DFT results

crystal  space group  system  functional  remark  result
monoclinic CuGaMg4  C2/c, #15  neutral copper-on-gallium antisite, 24-atom simulation cell, with respect to the elemental phases  LDA  doubtful: it includes the strain energy of another functional's geometry  E_form 0.69 eV
tetragonal BFe2  I4/mcm, #140  cadmium incorporated on the iron sublattice, 1/16 substitution  MACE-MPA-0 (machine-learned potential)  -  substitution energy E_sub 2.73 eV
tetragonal CaMgY2 (110) surface  P4/mmm, #123  10.6 Å thick film  rev-vdW-DF2  -  workfunction 3.20 eV
cubic AgCu4Ti  F-43m, #216  gold incorporated on the copper sublattice, 1/16 substitution  LDA  -  density of states within about 0.4 eV of the Fermi energy 0.642 states/eV per atom
rhombohedral CuK2Rb3Sb2  R-3m, #166  calcium incorporated on the rubidium sublattice (next to 3 Cu, 4 K, 4 Rb and 3 Sb), 1/12 substitution  r2SCAN  -  substitution energy E_sub 0.61 eV
rhombohedral ordered Hg0.6Zn0.4Te  R3m, #160  -  r2SCAN+D4  -  calculated smallest direct gap 0.172 eV
Ca2InIr2  -  film, in (100) orientation,, ~10 Å thick, indexed on the ordered crystal's axes, outermost Ca replaced by Y  WC  -  density of states within about 0.2 eV of the Fermi energy 0.517 states/eV per atom
β-BiFeO3  Pnma  -  HSE06  not the ground state  ΔHf -1.35 eV per atom
orthorhombic CaNiSi2 (001) surface  Cmcm, #63  7.8 Å thick film  HSE06  -  workfunction 4.14 eV
orthorhombic CrN3Zr2  Immm, #71  -  HSE06  doubtful: it includes the strain energy of another functional's geometry  ΔHf -1.40 eV per atom
tetragonal Ir5Pt (110) surface  P4/mmm, #123  7.7 Å thick film  r2SCAN+SOC  doubtful  density of states within about 0.2 eV of the Fermi energy 1.331 states/eV per atom
ZrMo2SiC4  P3m1  (11-20) surface, 8.5 Å film  r2SCAN  -  calculated bandgap energy 0.00 eV
tetragonal Cu2InS4Tl  I-4, #82  -  r2SCAN50  doubtful  calculated maximum bandgap in the neighbourhood of the Fermi energy 3.064 eV
TiSn2S6  P-31m  sheet, 1 layer  PET-OMat-S (machine-learned potential)  doubtful: it includes the strain energy of another functional's geometry  ΔHf -0.62 eV per atom
Mg2STe  R3m  (11-20) surface, 10.6 Å film  HSE06  -  CBM depth below vacuum 3.01 eV
Hf2AlN  R-3m  neutral Hf vacancy, 28-atom cell  r2SCAN  -  density of states within about 0.4 eV of the Fermi energy 0.309 states/eV per atom
Fe3O4  Amm2  Pt substituting for Fe (site 1 of 2), 1 in 18  HSE03  -  cell spin magnetic moment 4 μ_B; highest spin magnetic moment among all atomic sites 4.117 μ_B
cubic BiCl6Cs2Li  Fm-3m, #225  lead incorporated on the bismuth sublattice, 1/4 substitution  r2SCAN  -  cell length a 10.58 Å; doped-site bond distance d_avg, averaged over the 6 nearest neighbours 2.715 Å; ΔV_atom/V_atom -0.327 %
rock-salt HfN  Fm-3m  Li substituting for Hf, 12.5% Li  HSE06  -  density of states within about 0.4 eV of the Fermi energy 0.182 states/eV per atom
tetragonal NPtSbSr2  P4/mmm, #123  indium incorporated on the antimony sublattice, 1/6 substitution  r2SCAN  -  cell length a 5.703 Å; cell length c 3.777 Å; doped-site bond distance d_avg, averaged over the 8 nearest neighbours 3.450 Å; ΔV_atom/V_atom -0.185 %
monoclinic PPd3Pt  C2/m, #12  iridium incorporated on the platinum sublattice, 1/6 substitution  HSE06  -  density of states within about 0.4 eV of the Fermi energy 0.348 states/eV per atom
hexagonal BaCaGe4Rh6  P6/mmm, #191  -  PET-OMAD-S (machine-learned potential)  -  ΔHf -0.70 eV per atom
tetragonal Al3CuRh2 (101) surface  P4/mmm, #123  11.2 Å thick film  vdW-DF-cx  -  density of states within about 0.2 eV of the Fermi energy 0.394 states/eV per atom
cubic Co7Fe  Fm-3m, #225  aluminum incorporated on the iron sublattice, 1/4 substitution  PBEsol  -  density of states within about 0.4 eV of the Fermi energy 1.165 states/eV per atom; spin polarisation in the vicinity of the Fermi level -50.12 %; cell spin magnetic moment 51.18 μ_B; highest spin magnetic moment among all atomic sites 2.477 μ_B